Calculated properties

transition-state theory on r2SCAN+rVV10 gives the etch step (*CH2)2(*O)SiF + H(g) → (*CH2)2SiF• + *OH (H• breaking the Si-O back bond, from the O side; CH2 in place of two of the site's O neighbours) on α-cristobalite SiO2(101) with 4.9 single silanols per nm² (1.63 nm² cell) (remark: this method missed its lab check on barriers; a lower path may exist; semilocal DFT tends to lower or remove radicals' barriers) a common logarithm of the rate in s⁻¹ per empty site for crossing the barrier from the gas at 1 Torr and 25 °C of -22.0, a common logarithm of the rate in s⁻¹ per empty site for crossing the barrier from the gas at 1 Torr and 250 °C of -10.3 and a common logarithm of the rate in s⁻¹ per empty site for crossing the barrier from the gas at 1 Torr and 600 °C of -4.1.
transition-state theory on HSE06-D3(BJ)//r2SCAN+rVV10 with a ωB97M-V cluster correction predicts that the etch step (*Ge)2(*GeH)Ge(OH) + H2O(g) → (*Ge)(*GeH)Ge(OH)2 + *GeH (H2O breaking the Ge-Ge back bond) on H/Ge(100)-(2×1) with H-Ge-Ge-H dimers (cell area 1.28 nm²) (remark: r2SCAN+rVV10 missed its lab check on barriers) has a common logarithm of the rate in s⁻¹ per empty site for crossing the barrier from the gas at 1 Torr and 25 °C of -20.3, a common logarithm of the rate in s⁻¹ per empty site for crossing the barrier from the gas at 1 Torr and 250 °C of -11.0, a common logarithm of the rate in s⁻¹ per empty site for crossing the barrier from the gas at 1 Torr and 600 °C of -5.8, a log₁₀[k(25 °C)/s⁻¹] for reaction from the adsorbed complex of -17.7, a log₁₀[k(250 °C)/s⁻¹] for reaction from the adsorbed complex of -5.4 and a log₁₀[k(600 °C)/s⁻¹] for reaction from the adsorbed complex of 1.1.